At the DFT-PBEsol level, face-centered cubic tantalum shows an average DOS within approximately ±0.2 eV of the Fermi level of 1.206 states/eV per atom, a Fermi velocity averaged over the Fermi surface of 5.708 10⁵ m/s and a ΔE vs. BCC of 260.8 meV atom⁻¹. According to DFT (LDA), TaHfN2 (P-6m2, no. 187) (external pressure of 2 GPa) has an average DOS within approximately ±0.2 eV of the Fermi level of 0.319 states/eV per atom and a Fermi velocity averaged over the Fermi surface of 4.976 10⁵ m/s. According to PW91, ZrTiTa2Si2 (Amm2) (at 12 GPa) has an average DOS within approximately ±0.2 eV of the Fermi level of 0.795 states/eV per atom. According to DFT-PBEsol, NiCo4Ge (P-6m2, no. 187) has an average DOS within approximately ±0.2 eV of the Fermi level of 1.329 states/eV per atom, a spin polarisation near the Fermi level of -59.55 % and a largest single-site spin moment (m_max) of 1.494 Bohr magnetons.